Compound  Symmetry  Case  Theory  Remark  Result
TiSi₂  P6₂22  C40, [01-10](0001) shear, all other σij = 0  PBEsol  the same calculation in r2SCAN missed its lab check  ideal shear strength (first peak of the true stress) 14.7 GPa
IrAl3  P63/mmc  Na3As-type structure, in shear on (11-20) along [1-100], other stresses relaxed  PBEsol  the same calculation in r2SCAN missed its lab check  ideal shear strength (first peak of the true stress) 6.36 GPa
LiF  Fm-3m  fully relaxed (110)[1-10] shear deformation  HSE06 on r²SCAN geometries  the same calculation in r2SCAN missed its lab check; in r2SCAN an instability sets in before the peak  ideal shear strength (estimated at r2SCAN's peak strain) 5.48 GPa
ZnO  P63mc  wurtzite structure, under a constant hydrostatic pressure of 8 GPa, in shear on (0001) along [1-100], other stresses relaxed, stress and strain counted from the hydrostatic state  r²SCAN  not checked against measurements  ideal shear strength (first peak of the true stress) 6.09 GPa; engineering shear strain at the peak stress 31.5 %
Ag₃Sn  Pmmn  D0a, cell axes b < c < a, (001) plane sheared toward [010], stress-free in all other components  PBEsol  the same calculation in r2SCAN missed its lab check  ideal shear strength (first peak of the true stress) 2.78 GPa
ZnS  F-43m  fully relaxed (111)[11-2] shear deformation  RPBE  the same calculation in r2SCAN missed its lab check; another distortion may set in much earlier  ideal shear strength (first peak of the true stress) 5.70 GPa
AlN  P6₃mc  ordered alloy with Y on 1 of 4 Al sites, wurtzite, charge-neutral Al₃YN₄ cell, space group P3m1, Y occupying entire (0001) planes, (10-10)[-12-10] shear with all other stress components relaxed  PBEsol  not checked against measurements; the cell distorts with no load, and only one orientation of that was followed; a plane has slipped, so the cell is no longer wurtzite; earlier instabilities weren't tested  ideal shear strength (first peak of the true stress) 12.9 GPa; engineering shear strain at the peak stress 21 %; change in the ideal shear strength from the pure host's -22.9 %
CoAl  Pm-3m  (110)[001] shear superimposed on a constant hydrostatic tensile stress of 2 GPa, other stress components relaxed, stress and strain relative to the hydrostatic state  PBEsol  not checked against measurements  ideal shear strength (first peak of the true stress) 22.0 GPa; engineering shear strain at the peak stress 28 %